First-principles data

r2SCAN-D4/SMD//B3LYP-D4 run on aqueous cleavage of the Si-O bond of SiH(OSiH3)2-OSiH3 (a cluster model of hydrogen silsesquioxane) by acid hydrolysis with H3O⁺, microsolvated by 3 extra waters, 1 mol/L etchant, associative route (remark: this method missed its lab check; probably too high, as the hydronium must stay beside the bond) finished: Gibbs energy of activation at 25 °C taken as the largest increase from the reactants or any preceding minimum = 86.0 kJ mol⁻¹, log10 of the Eyring rate constant per bond (s⁻¹) at 25 °C and 1 M etchant = -2.3
PBE0-D3(BJ)/SMD//B3LYP-D4 run on wet-etch step in which aqueous HF₂⁻ cleaves SiH₃-Br at the Si-Br bond, microsolvated by 3 extra waters, 1 mol/L etchant, associative route (remark: this method missed its lab check; rough, as its top isn't a saddle) finished: Gibbs energy of activation at 25 °C taken as the largest increase from the reactants or any preceding minimum = 29.7 kJ mol⁻¹, log10 of the Eyring rate constant per bond (s⁻¹) at 25 °C and 1 M etchant = 7.6
r2SCAN-D4/SMD//B3LYP-D4 run on aqueous cleavage of the Ge-Si bond of Ge(OSiH3)3-SiH3 (a cluster model of SiGe under its native oxide) by HF, 3 additional explicit H₂O, etchant at 1 mol L⁻¹, alternative pathway (associative) rather than the lowest found (remark: this method missed its lab check; ωB97M-V's barriers for Ge and SiGe are far above those from measured etch rates) finished: Gibbs energy of activation at 25 °C taken as the largest increase from the reactants or any preceding minimum = 172.6 kJ mol⁻¹
r2SCAN-D4/SMD//B3LYP-D4 run on the aqueous cleavage of the Si-O bond of SiF3-OSi(OSiH3)3 (a cluster model of SiO2) by OH⁻, 3 further explicit waters, etchant at 1 mol/L, associative path (remark: this method missed its lab check) finished: Gibbs energy of activation at 25 °C taken as the largest increase from the reactants or any preceding minimum = 56.6 kJ mol⁻¹, log10 of the Eyring rate constant per bond (s⁻¹) at 25 °C and 1 M etchant = 2.9
ωB97M-V/C-PCM//B3LYP-D4 run on the aqueous cleavage of the Si-N bond of Si(NH2)2(OH)-NHSiH3 (a cluster model of silicon nitride) by HCl, 3 further explicit waters, etchant at 1 mol/L, its parts already together, an alternative to the lowest path found, associative path (remark: this method missed its lab check; ωB97M-V's Si-N barriers are far below those from measured etch rates) finished: Gibbs energy of activation at 25 °C taken as the largest increase from the reactants or any preceding minimum = 112.8 kJ mol⁻¹
PBE0-D3(BJ)/SMD//B3LYP-D4 run on the aqueous cleavage of the Si-O bond of Si(OSiH3)2(CH3)-OSiH3 (a cluster model of a low-k organosilicate) by F⁻ with NH4⁺, 3 further explicit waters, etchant at 1 mol/L, its parts already together, an alternative to the lowest path found, associative path (remark: this method missed its lab check) finished: Gibbs energy of activation at 25 °C taken as the largest increase from the reactants or any preceding minimum = 87.6 kJ mol⁻¹
r2SCAN-D4/SMD//B3LYP-D4 run on aqueous cleavage of the B-O bond of [B(OH)2F-OSiH3]⁻ (a cluster model of borosilicate glass) by acid hydrolysis with H3O⁺, 3 additional explicit water molecules, 1 M etchant, dissociative pathway (remark: this method missed its lab check) finished: Gibbs energy of activation at 25 °C taken as the largest increase from the reactants or any preceding minimum = 35.2 kJ mol⁻¹, log10 of the Eyring rate constant per bond (s⁻¹) at 25 °C and 1 M etchant = 6.6
ωB97M-V/SMD//B3LYP-D4 run on aqueous Al(OH)₂(H₂O)-NHAl(OH)₂(H₂O) + H₂PO₄⁻ reaction (Al–N cleavage, AlN cluster model), alternative path (not the lowest found) with the incoming ligand adding to the metal first, 3 extra explicit waters, 1 M etchant (remark: this method missed its lab check; the metal has fewer neighbors than in many solids, so may react far more easily than its film; the metal may hold too few waters; ωB97M-V's barriers on metals are below measured ones; forms with a further bridge, which can be much lower, were left out) finished: Gibbs energy of activation at 25 °C taken as the largest increase from the reactants or any preceding minimum = 44.0 kJ mol⁻¹
r2SCAN-D4/SMD//B3LYP-D4 run on aqueous cleavage of the Si-Si bond of SiH2(OH)-SiH2PH2 (a cluster model of phosphorus-doped silicon) by water, pure water, 3 explicit water molecules added, direct reaction, no adduct formed (remark: this method missed its lab check) finished: Gibbs energy of activation at 25 °C taken as the largest increase from the reactants or any preceding minimum = 100.3 kJ mol⁻¹, per-bond log10 TST rate (rate in s⁻¹) in water alone at T = 25 °C = -4.8
ωB97M-V/C-PCM//B3LYP-D4 run on reaction of HF with the SiF₂O(SiH₂O) ring (a cluster representing strained SiO₂) in water that breaks the Si–O bond of SiF₂-O, 3 additional explicit H₂O, etchant at 1 mol L⁻¹, alternative pathway (associative) rather than the lowest found (remark: this method missed its lab check; rough, as a constrained structure stands in for a saddle) finished: Gibbs energy of activation at 25 °C taken as the largest increase from the reactants or any preceding minimum = 37.3 kJ mol⁻¹
LC-ωPBE-D3(BJ)/SMD//B3LYP-D4 run on Si–N bond-breaking reaction between H₃PO₄ and Si(NH₂)₂(OH)-N(SiH₃)₂ (silicon nitride in the cluster approximation) under aqueous conditions, microsolvated by 3 extra waters, 1 mol/L etchant, associative route (remark: this method missed its lab check; probably overstates the barrier, as another protonated group would leave first; ωB97M-V's Si-N barriers are far below those from measured etch rates) finished: overall free-energy barrier ΔG‡ (25 °C, largest climb from the reactants or any earlier minimum, even an off-pathway one) = 49.6 kJ mol⁻¹, log10 of the Eyring rate constant per bond (s⁻¹) at 25 °C and 1 M etchant = 4.1
ωB97M-V/C-PCM//B3LYP-D4 run on aqueous Ge-Si scission with the HF/H₃O⁺ pair as the etchant (GeH₂(SiH₃)-SiH₃ cluster for SiGe), explicit solvation by 3 extra waters, 1 molar etchant in preassociated form, direct channel, not via an adduct (remark: this method missed its lab check; ωB97M-V's barriers for Ge and SiGe are far above those from measured etch rates) finished: Gibbs energy of activation at 25 °C taken as the largest increase from the reactants or any preceding minimum = 267.0 kJ mol⁻¹, log10 of the Eyring rate constant per bond (s⁻¹) at 25 °C and 1 M preassociated etchant = -34.0
ωB97M-V/SMD//B3LYP-D4 run on the aqueous cleavage of the Al-N bond of [Al(OH)3-NH2]⁻ (a cluster model of AlN in an alkali) by H2O2 (keeping its O-O bond), 3 further explicit waters, etchant at 1 mol/L, a path on which the metal first binds the new group (remark: this method missed its lab check; the metal has fewer neighbors than in many solids, so may react far more easily than its film; the metal may hold too few waters; ωB97M-V's barriers on metals are below measured ones) finished: Gibbs energy of activation at 25 °C taken as the largest increase from the reactants or any preceding minimum = 42.8 kJ mol⁻¹, log10 of the Eyring rate constant per bond (s⁻¹) at 25 °C and 1 M etchant = 5.3
PBE0-D3(BJ)/SMD//B3LYP-D4 run on aqueous cleavage of the Si-H bond of SiH(SiH3)2-H (a cluster model of silicon) by acid hydrolysis with H3O⁺, adduct-free direct pathway, 1 M etchant, 3 added explicit waters (remark: this method missed its lab check; probably too high, as the hydronium must stay beside the bond) finished: Gibbs energy of activation at 25 °C taken as the largest increase from the reactants or any preceding minimum = 133.5 kJ mol⁻¹, log10 of the Eyring rate constant per bond (s⁻¹) at 25 °C and 1 M etchant = -10.6
LC-ωPBE-D3(BJ)/SMD//B3LYP-D4 run on oxidation of the Si–Ge bond in the SiGe cluster model SiH₂(GeH₃)-GeH₃ by H₂O₂ in aqueous solution, microsolvated by 3 additional waters, etchant at 1 mol L⁻¹, alternative to the lowest-energy path found, oxidation in a single step (remark: this method missed its lab check; ωB97M-V's barriers for Ge and SiGe are far above those from measured etch rates) finished: Gibbs energy of activation at 25 °C taken as the largest increase from the reactants or any preceding minimum = 152.3 kJ mol⁻¹
PBE0-D3(BJ)/SMD//B3LYP-D4 run on bond-cleaving attack of HF, accompanied by H₃PO₄, on the Si–N bond of the Si3N4 cluster model Si(NH₂)₃-NHSiH₃ in water, 1 M pre-complexed etchant, +3 explicit H2O, associative route (remark: this method missed its lab check; probably overstates the barrier, as another protonated group would leave first; ωB97M-V's Si-N barriers are far below those from measured etch rates) finished: overall free-energy barrier ΔG‡ (25 °C, largest climb from the reactants or any earlier minimum, even an off-pathway one) = 94.1 kJ mol⁻¹, log10 of the Eyring rate constant per bond (s⁻¹) at 25 °C and 1 M preassociated etchant = -3.7
LC-ωPBE-D3(BJ)/SMD//B3LYP-D4 run on the aqueous cleavage of the Si-O bond of Si(C2H5)(OH)2-OSiH3 (a cluster model of a low-k film or a silane's monolayer) by HF with H3O⁺, 3 further explicit waters, etchant at 1 mol/L, its parts already together, associative path (remark: this method missed its lab check) finished: Gibbs energy of activation at 25 °C taken as the largest increase from the reactants or any preceding minimum = 67.8 kJ mol⁻¹, log10 of the Eyring rate constant per bond (s⁻¹) at 25 °C and 1 M preassociated etchant = 0.9
ωB97M-V/SMD//B3LYP-D4 run on aqueous cleavage of the Zn-O bond of Zn(OH)(H2O)2-OZn(OH)(H2O)2 (a cluster model of an oxide of In, Ga, Zn or Sn, such as IGZO or ITO) by Cl⁻, plus 3 explicit H2O, etchant conc. 1 M, route beginning with attachment of the incoming group to the metal (remark: this method missed its lab check; the metal has fewer neighbors than in many solids, so may react far more easily than its film; the metal may hold too few waters; ωB97M-V's barriers on metals are below measured ones; forms with a further bridge, which can be much lower, were left out) finished: Gibbs energy of activation at 25 °C taken as the largest increase from the reactants or any preceding minimum = 36.6 kJ mol⁻¹, log10 of the Eyring rate constant per bond (s⁻¹) at 25 °C and 1 M etchant = 6.4
r2SCAN-D4/SMD//B3LYP-D4 run on Ge–Ge bond scission by HF₂⁻ in water for the germanium model cluster GeH₂F–GeH₃, microsolvated by 3 extra waters, 1 mol/L etchant, associative route (remark: this method missed its lab check; ωB97M-V's barriers for Ge and SiGe are far above those from measured etch rates) finished: Gibbs energy of activation at 25 °C taken as the largest increase from the reactants or any preceding minimum = 124.4 kJ mol⁻¹, log10 of the Eyring rate constant per bond (s⁻¹) at 25 °C and 1 M etchant = -9.0
r2SCAN-D4/SMD//B3LYP-D4 run on reaction of Si(OH)₃-OH with HCl in water that breaks the Si-O bond, 3 more explicit waters, c(etchant) = 1 mol/L, etchant preassembled, direct reaction with no adduct, alternative to the lowest route found (remark: this method missed its lab check) finished: Gibbs energy of activation at 25 °C taken as the largest increase from the reactants or any preceding minimum = 80.6 kJ mol⁻¹
DLPNO-CCSD(T)/CBS//B3LYP-D4 plus ωB97M-V/SMD solvation run on aqueous cleavage of the Ga-N bond of [Ga(OH)3-NH2]⁻ (a cluster model of GaN in an alkali) by F⁻, plus 3 explicit H2O, etchant conc. 1 M, route beginning with attachment of the incoming group to the metal (remark: this method missed its lab check; continuum solvation is poor at so high a charge; the metal has fewer neighbors than in many solids, so may react far more easily than its film; the metal may hold too few waters; ωB97M-V's barriers on metals are below measured ones) finished: Gibbs energy of activation at 25 °C taken as the largest increase from the reactants or any preceding minimum = 58.8 kJ mol⁻¹, log10 of the Eyring rate constant per bond (s⁻¹) at 25 °C and 1 M etchant = 2.5
ωB97M-V/SMD//B3LYP-D4 run on H2NCH2CH2NH2-assisted aqueous reaction Si(NH₂)₃-N(SiH₃)₂ + H2O (Si–N cleavage, silicon nitride cluster model), 3 additional explicit H₂O, etchant at 1 mol L⁻¹, alternative pathway (associative) rather than the lowest found (remark: this method missed its lab check; ωB97M-V's Si-N barriers are far below those from measured etch rates) finished: Gibbs energy of activation at 25 °C taken as the largest increase from the reactants or any preceding minimum = 90.7 kJ mol⁻¹
PBE0-D3(BJ)/SMD//B3LYP-D4 run on aqueous SiF₃-OSi(OH)₂F + OH⁻ reaction (Si–O cleavage, SiO₂ cluster model), 3 additional explicit H₂O, etchant at 1 mol L⁻¹, alternative pathway (associative) rather than the lowest found (remark: this method missed its lab check; the vibrations don't confirm a saddle) finished: Gibbs energy of activation at 25 °C taken as the largest increase from the reactants or any preceding minimum = 71.1 kJ mol⁻¹
ωB97M-V/SMD//B3LYP-D4 run on Ge–O bond cleavage in GeH(GeH₃)₂–OH (germanium cluster model) by H₃PO₄ in aqueous solution, explicit solvation by 3 further H2O, 1 mol dm⁻³ etchant, direct mechanism involving no adduct, as an alternative to the lowest route found (remark: this method missed its lab check; rough, as a constrained structure stands in for a saddle) finished: Gibbs energy of activation at 25 °C taken as the largest increase from the reactants or any preceding minimum = 56.7 kJ mol⁻¹